Formula & Symmetry & Case & Functional & Remark & Result \\
\hline
Ta4CoSi & I422, tetragonal & uniaxial strain ∥ [110]: -0.8% & r2SCAN & - & lowest optical phonon at the zone centre (negative if imaginary) 91.93 cm⁻¹ \\
MgZr2Rh & P4mm & - & WC & - & theoretical band gap 0.0 eV \\
HfSn2O6 & P-31m, trigonal & - & LC-ωPBE & - & volume 12 Å³ per atom \\
Pb3Hg2S3Te2 & R3m, rhombohedral & - & MACE-MPA-0 (machine-learned potential) & - & volume 28 Å³ per atom \\
CaMg2As2O8 & P-3, trigonal & at the lattice parameters of CaMg2P2O8 & r2SCAN & - & lowest optical phonon at the zone centre (negative if imaginary) -81.87 cm⁻¹; mean electronic relative permittivity 2.636; long-wavelength refractive index (mean over directions) 1.623; birefringence (extraordinary less ordinary index) 0.000 \\
AuCuGa2O4 & P-6m2, hexagonal & at p = 4 GPa & PBEsol+D3(BJ) & - & volume 11 Å³ per atom \\
TiAg2 & P4/nmm, tetragonal & - & optB88-vdW & doubtful: it includes the strain energy of another functional's geometry & energy of formation 0.0 eV per atom \\
BeZnCd2SeTe3 & Amm2 & - & r2SCAN & - & mean electron mass 0.13 electron masses \\
Ca2Fe4B4ON & Cmmm, orthorhombic & - & optB88-vdW & - & density of states within about 0.4 eV of the Fermi level 0.445 states/eV per atom; spin polarisation near the Fermi level -36.51 %; largest spin moment on one atom 1.354 μB \\
CaTc2O8 & P-3m1 & - & r²SCAN+D3(BJ) & - & theoretical smallest direct gap 3.616 eV \\
VB3 & R-3m & - & HSE03 & - & theoretical band gap 0.0 eV \\
HfTaGe & Ima2, orthorhombic & - & LDA & - & density of states within about 0.2 eV of the Fermi level 0.508 states/eV per atom \\